DFT results

Q: What does rev-vdW-DF2 give for Si(CH$_{3}$)$_{2}$(CHCH$_{2}$)(ads) → Si(CH$_{3}$)(CHCH$_{2}$)(ads) + CH$_{3}$(ads) on Cu(111)?
A: The Si-C bond length in the transition state (breaking bond) is 3.48 Å, the magnitude of the TS imaginary frequency with the slab atoms held fixed is 22 1/cm, the Q$_{ads}$^TS (Bader, net) is -0.18 e and the ZPE(TS) − ZPE(reactant state) is -0.10 eV.

Task: estimate the RPBE result for Cr diffusion along the Σ7(321)[$\bar{1}$11] STGB in fcc Au (remark: the same calculation in r2SCAN missed its lab check).
Answer: Cr_Au–V_Au pair migration barrier along [$\bar{1}$11] 0.48 eV

Task: estimate the PW6B95-D3(BJ)//ωB97X-D3(BJ) result for the gas-phase oxidative addition Ir(C2H4)Cp + NH3 → IrH(C2H4)(NH2)Cp (remark: the same calculation in ωB97M-V missed its lab check on activation energies).
Answer: 298 K activation enthalpy for the singlet channel measured from the separated-reactant asymptote 0.8 kJ/mol

Q: What does ωB97M-V/SMD//B3LYP-D4 give for the second transition state in the aqueous cleavage of the Sn-O bond of Sn(OH)3-OGa(OH)2(H2O) (a cluster model of an oxide of In, Ga, Zn or Sn, such as IGZO or ITO) by H3PO4 (3 further explicit waters, etchant at 1 mol/L, a path on which the metal first binds the new group; at this point: 2 H transfers)?
A: The Sn–O(leaving group) Wiberg bond index is 0.43, the partial charge on the central Sn from IAO population analysis is 1.96 e and the IAO charge on the leaving O is -0.84 e.

Task: estimate the HSE06 hybrid DFT result for interstitial O in amorphous InGaZnO$_{4}$ (cooling rate of 3 × 10¹² K/s) (local structure when q = 0: peroxide unit, one O bound to Ga/In at 2.02/2.22 Å, the other to In/In at 2.16/2.24 Å, E$_{C}$ − E$_{F}$ = 0, energy referred to ½O$_{2}$) (remark: a learned potential made the glass; not checked against measurements, and a related check on crystals missed; one site in one model).
Answer: E^f (q = 0) 1.29 eV and E^f (q = -2) -0.76 eV

Q: What does GGA-PBEsol give for fluorine interstitial at the Σ5 (210)[001] symmetric tilt GB in RuAl (CsCl structure type) (1 solute atom per 1.19 nm²) (remark: not checked against measurements)?
A: The Rice-Wang ΔW$_{sep}$ per solute, no solute migration to a better surface site after cleavage (< 0 embrittling) is -3.26 eV.

Q: What does B2GP-PLYP-D3(BJ)//ωB97X-D3(BJ) give for the gas-phase dissociative ionization e⁻ + MoClBr3 → MoClBr2 + Br⁺ + 2 e⁻ (remark: not checked against measurements)?
A: The thermodynamic threshold energy at 0 K is 14.70 eV.

Q: What does optB88-vdW//rev-vdW-DF2 give for Cu$_{3}$Al [Pmmn, #59] (remark: not checked against measurements)?
A: The harmonic formation free energy at 200 °C is -0.181 eV atom⁻¹, the harmonic formation free energy at 300 °C is -0.180 eV atom⁻¹ and the harmonic formation free energy at 400 °C is -0.180 eV atom⁻¹.

Q: What does r2SCAN meta-GGA give for zirconium at the Σ17 (530)[001] symmetric tilt boundary of bcc Mo (1 solute atom per 0.87 nm²) (remark: only its sign was checked against measurements)?
A: The change in Griffith work of interfacial separation per solute atom (Rice-Wang, negative if embrittling), solute at the energetically preferred site on either fracture surface is -0.55 eV and the solute-induced change in work of separation, with the solute at its most stable site on either fracture surface is -0.10 J/m².

Task: estimate the r²SCAN+rVV10 result for P42/nmc ZrO$_{2}$ containing 12.5 cation% Y, 6.25 cation% Ce and compensating vacancies on 3.12% of O sites (fully relaxed, single Zr$_{26}$Y$_{4}$Ce$_{2}$O$_{62}$ SQS) (remark: this method missed its lab check; the polar phase is strongly distorted).
Answer: total energy relative to the ferroelectric orthorhombic phase (Pca21) -35.6 meV per formula unit

Task: estimate the optB88-vdW//rev-vdW-DF2 result for cyclo-C(CH$_{2}$CH$_{3}$)(SiI)CHCHCHCH adsorbed on the Ni/Si-terminated NiSi(111) surface (remark: the same calculation in rev-vdW-DF2 missed its lab check).
Answer: reaction energy of formation from gaseous CH$_{4}$, SiH$_{4}$, HI and H$_{2}$ 4.27 eV

Q: What does DFT-LDA give for a rutile cell of 8 TiO$_{2}$ formula units with 2 Ti replaced with Ga and 1 O atom removed (+2% biaxially strained (110) film, most favorable arrangement found, P1 structure, a ≤ b in the ideal rutile setting, single-domain fixed-strain response at 0 K) (remark: the same calculation in r2SCAN+rVV10 missed its lab check; for one orientation of the dopants; the cell is polar, so this may be a frozen ferroelectric's response; undoped rutile TiO2 comes out much too soft)?
A: The mean zero-frequency dielectric permittivity ε(0) is 57.1, the static k value in the film thickness direction is 51.0, the static dielectric constant ε$_{0}$ in the a direction is 44.5, the static relative permittivity along the b axis is 57.3 and the c-axis static dielectric constant is 69.6.

Q: What does LAK on r²SCAN geometries give for a Zn atom (bonded to 4 O at 1.94 to 2.02 Å) in amorphous In-Ga-Zn-O (In:Ga:Zn = 1:1:4) (quenched, defect-free, sample ID 3) (remark: such values missed their lab check; a learned potential made the glass)?
A: The zinc-67 quadrupolar coupling C_Q is 21.8 MHz.

Task: estimate the r²SCAN+rVV10 result for the reaction NMe3 → C3H8N* + H* (by C-H scission, with the H going to the surface's N; NMe3 = trimethylamine) on bare TiN(100) (1.16 nm² cell) (remark: this method missed its lab check on barriers).
Answer: activation barrier relative to the adsorbed state 1.48 eV and TS energy relative to separated reactants 0.36 eV

Q: What does LAK ΔSCF on r²SCAN geometries give for an O atom (neighbours Zn at 1.92 Å (which has 4 O), Zn at 1.96 Å (3 O), In at 2.17 Å (5 O), In at 2.29 Å (6 O); 3.41 Å from the defect) at an O vacancy holding one H (charge -1; as H on metal; the missing O was bonded to 1 In, 1 Ga and 2 Zn; nearest metals Zn at 1.9 Å, Zn at 1.9 Å, In at 2.5 Å, Ga at 2.9 Å and In at 3.4 Å) in amorphous In-Ga-Zn-O (In:Ga:Zn = 1:1:2) (remark: not checked against measurements; a learned potential made the glass; it may ionize in a larger cell; metals trap two of the electrons, and in HSE06 such forms are almost never as stable as charge +1; includes a lasting rearrangement of the glass; without the cell's charged background, about 0.2 eV higher per unit of positive charge)?
A: The O 1s core-level shift (CLS) from the mean O binding energy in the pristine film is -0.43 eV.

Q: What does r²SCAN ΔSCF on r²SCAN+rVV10 geometries give for a C atom (bonded to N and 2 C; C-N 1.37 Å, C-C 1.39 to 1.40 Å) of intact adsorbed benzotriazole on dried non-crystalline SiO$_{2}$ with strained, surface-exposed Si and free OH at an areal density of 1.4 nm⁻² (0.69 nm⁻² coverage) (remark: not checked against measurements; one small patch, and a learned potential made the glass; the surface is metastable, as it has a lower form)?
A: The core-level C 1s binding-energy shift (relative to C bonded to N and 2 C in gaseous benzotriazole, 1.36, 1.39 and 1.41 Å from its heavy neighbours) is 1.33 eV, the initial-state part of the C 1s shift (relative to C bonded to N and 2 C in gaseous benzotriazole, 1.36, 1.39 and 1.41 Å from its heavy neighbours) is 2.04 eV and the final-state (screening) part of the C 1s shift (relative to C bonded to N and 2 C in gaseous benzotriazole, 1.36, 1.39 and 1.41 Å from its heavy neighbours) is -0.71 eV.

Task: estimate the PBE0-D4//rev-vdW-DF2 result for the sublimation 2 HfI4(s) → Hf2I8(g) (chain structure, space group C2/c, 4 formula units per primitive cell) (remark: the same calculation in rev-vdW-DF2 missed its lab check on differences between like compounds).
Answer: ΔE$_{sub}$ (static, no vibrations) 228.3 kJ/mol and subl. enthalpy (298 K) 223.5 kJ/mol

Q: What does HISS give for an As dangling bond (backed by one Al, one Ga and one In) with added OH near the interface of Al2O3 on As-terminated In0.5Ga0.5As(001) (in the In$_{0.5}$Ga$_{0.5}$As layer, 0.8 Å from its lower arsenic-terminated (001) boundary with Al$_{2}$O$_{3}$ (interface 2)) (remark: one site in one model; a lower structure may be missing; the passivant also bonds to other atoms; the passivant doesn't stay bonded at the defect; the defect moves or rebonds away from this site; a nearby site is lower; a lower state of another sort isn't counted; the same calculation in HSE06 missed its lab check)?
A: The E$_{t}$ − E$_{v}$ (0/-1), In$_{0.5}$Ga$_{0.5}$As is 0.24 eV.

Q: What does r²SCAN+rVV10 give for one HF molecule in amorphous-phase Si$_{4}$O$_{5}$N$_{2}$ (at the bottleneck of one cell, ring of 6 Si, 3 N and 3 O atoms, centered 2.16 Å from the nearest atom of the unperturbed glass, shortest contact H–N 1.48 Å) (remark: not checked against measurements; a learned potential made the glass; for the intact gas, which may also react with the glass)?
A: The bottleneck energy of the easiest permeation path through the glass, relative to the permeant in vacuum is 0.59 eV, the diffusion barrier (highest point on the lowest-barrier path through the glass, relative to the lowest-energy site) is 1.26 eV and the ZPE correction to the activation energy of permeation is 0.08 eV.

Task: estimate the HSE06 hybrid DFT result for C_O in free-standing monolayer SnO (remark: such sites, shapes and spins missed their lab check).
Answer: μ$_{spin}$, net, at charge -2 0.0 μ_B, nearest-neighbour C–Sn distance in charge state -2 2.15 Å and Q$_{B}$(C) at q = -2 -1.69 e

Q: What does r²SCAN+rVV10 give for a shorted capacitor of tetragonal (P4mm) KNbO3 (001) between Pt(001) electrodes (17 cation planes thick, ending in KO, fcc Pt strained to fit the film, abrupt single-domain model) (remark: not checked against measurements)?
A: The min. principal electrode strain for lattice matching to the film (tensile > 0) is 0.9 % and the principal strain ε$_{max}$ of the electrode constrained to the film lattice (negative if compressive) is 0.9 %.

Task: estimate the transition-state theory on r²SCAN+rVV10 result for one H2O molecule in amorphous hydrogenated silicon carbonitride (a-SiCN:H) containing 21 at.% hydrogen (Si$_{46}$N$_{32}$C$_{26}$H$_{28}$ model) (at the bottleneck of one cell, ring of 4 Si, 3 C and 1 N atoms, centered 1.4 Å from the nearest atom of the unperturbed glass, shortest contact H–C 1.51 Å) (remark: not checked against measurements; the glass is a bond-switching model; may hold only below about 10^1 Pa; for the intact gas, which may also react with the glass; a lower path may be missing; uncertain by an order of magnitude or more; a real film may be far more permeable).
Answer: log10 of that cell's dilute-gas permeability in mol/(m s Pa) at 25 °C -107.9

Task: estimate the optB88-vdW//rev-vdW-DF2 result for the reaction Ru(dmpd)2* + H* → Ru(dmpd)* + Hdmpd* on Ru(0001) precovered with 5.0 H per nm² (1.59 nm² cell, Hdmpd: 2,4-dimethyl-1,3-pentadiene, dmpd: 2,4-dimethylpentadienyl) (remark: the same calculation in rev-vdW-DF2 missed its lab check on clean surfaces' barriers; the search may have missed a lower arrangement of the layer; the barrier may be too low, as DFT didn't follow the whole path; DFT didn't follow the whole path).
Answer: activation energy E$_{a}$ (reference: reactants adsorbed separately) 1.05 eV

Q: What does RPBE give for Si at the coincidence interface of Ir(111) with N-terminated TiN(111) (one solute atom per 1.02 nm², matched at 16:13 surface cells, rotated by 13.9°, TiN strained by 0.8% and 0.8%) (remark: the same calculation in r2SCAN missed its lab check; an idealized interface, with no sites tried inside the TiN)?
A: The change in ideal work of separation per segregant atom, Rice-Wang thermodynamic model, segregant on the TiN fracture surface (negative if embrittling) is 0.42 eV.